DFT results

## TlGaSeTe (R3m, #160), two-dimensional crystal, 1 layer
LDA results
remark: doubtful: it includes the strain energy of another functional's geometry
ΔH<sub>f</sub>: -0.14 eV atom⁻¹